| Formula | Space group | Method | Result |
|---|---|---|---|
| Sr2Pt4AuSn3 | P-4m2 | DFT (r2SCAN) | plasma frequency 4.71 eV; rms Fermi velocity 6.63 ×10⁵ m/s; resistivity times mean free path 15.0 ×10⁻¹⁶ Ω m²; lowest plasma frequency 3.47 eV; highest plasma frequency 5.22 eV; resistivity times mean free path along best axis 12.2 ×10⁻¹⁶ Ω m² |
| CrP2O6 | C2/c, #15 | r2SCAN+U shifted to the HSE06 gap | onset of direct absorption at 1 per μm 4.76 eV; calculated onset above band gap 0.54 eV; onset of direct absorption at 10 per μm 7.38 eV; direct absorption at 589 nm 0.00 per μm; efficiency of an ideal solar cell 0.5 μm thick by direct absorption 0.0 % |
| UCrGa2 | P21/m, #11 | DFT (r2SCAN) | electrons per atom (filled shells, U 6d) 2.9; band centre from the Fermi level (filled shells, U 6d) -3.20 eV; electrons per atom (filled shells, U 5f) 3.1; band centre from the Fermi level (filled shells, U 5f) -1.11 eV; electrons per atom (filled shells, Cr 3d) 5.2; band centre from the Fermi level (filled shells, Cr 3d) -1.93 eV |
| Tl2Y2PaS6 | C2/m, #12 | r2SCAN+rVV10 | electron density of states mass 2.3 m_e; effective density of conduction states at 300 K 8.8e+19 per cm³; distance to the next conduction band of its spin 0.04 eV; distance to the conduction bottom of the other spin 0.14 eV; hole mass 41 m_e; hole density of states mass 11 m_e |
| K2PaI2Br4 | C2/m, #12 | r2SCAN+rVV10 | calculated least direct gap 1.17 eV; calculated band gap with spin-orbit coupling 1.00 eV |
| Zr3PoCl7 | P1, #1 | r2SCAN+rVV10 | nearest neighbours (Zr–Cl) 2.53 Å; nearest neighbours (Zr–Po) 2.89 Å |
| Ra3As2S8 | P-3m1 | r2SCAN+rVV10 | calculated least direct gap with spin-orbit coupling 1.59 eV |
| SrHg2Br6 | C2/m, #12 | r2SCAN+rVV10 | energy of formation -1.1 eV/atom |